First-principles data

crystal, space group, system, method, bulk modulus K [GPa], measured
normal spinel MgIn2O4, -, -, DFT (PBE), 131, -
PdNiGe2, "Pmn21, #31", -, MACE-MPA-0 (machine-learned potential), 119, -
LaScAl2O6, "P4/mmm, #123", -, SevenNet-0 (machine-learned potential), 207, -
AlGa2N3, P3m1, -, MACE-MPA-0 (machine-learned potential), 162, -
Ti3V3Al2C4, "P-3m1, #164", -, SevenNet-l3i5 (machine-learned potential), 150, -
CuAu-ordered InGaSb2, P-4m2, -, DFT-LDA, 50, -
LaScIn2O6, "P-3m1, #164", -, MACE-MPA-0+D3(BJ) (machine-learned potential), 145, -
alpha-ZrSi, -, -, DFT (PBEsol), 152, -
B2 IrAl, Pm-3m, -, CHGNet 0.3.0 (machine-learned potential), 224, -
InCu3O2, "Pmma, #51", -, SevenNet-0 (machine-learned potential), 75, -
Sr3Ru2O5Br2, "I4/mmm, #139", -, MACE-MPA-0 (machine-learned potential), 64, -
Pb2Zr2N3F3, "Pmmm, #47", -, PET-MAD-S 1.6 (machine-learned potential), 125, -
alpha-quartz GeO2, -, -, r2SCAN meta-GGA, 41, "bulk modulus = 26.5 GPa (quartz structure, isothermal, fitted pressure derivative 16.8, static compression)"
ScSb3SeTe5, "Pm, #6", -, PET-OMat-S+D3(BJ) (machine-learned potential), 34, -
Sc2ZrNbAg4, "Pmm2, #25", -, PET-OMat-S (machine-learned potential), 92, -
HfAg3, "Pm-3m, #221", lattice parameters set to HfRh3 values, PET-OMat-S (machine-learned potential), 302, -
Cd2BeSSe2, I-4m2, -, SevenNet-l3i5 (machine-learned potential), 55, -
Ge3C, "C2/m, #12", -, PET-MAD-S 1.6 (machine-learned potential), 68, -
Sc3InGaN5, "Cm, #8", -, PET-OMat-S (machine-learned potential), 183, -
Rb2WI6, Fm-3m, -, PET-OMat-S (machine-learned potential), 8, -
TiGe, "F-43m, #216", lattice parameters set to SnGe values, DFT-LDA, 34, -
YLuSi2O7, "C2/m, #12", -, MACE-MPA-0 (machine-learned potential), 142, -
In7PAs5Sb, "R3m, #160", -, PET-OMAD-S (machine-learned potential), 53, -
Cu, -, -, GFN1-xTB (tight binding), 72, bulk modulus = 133 GPa (298 K)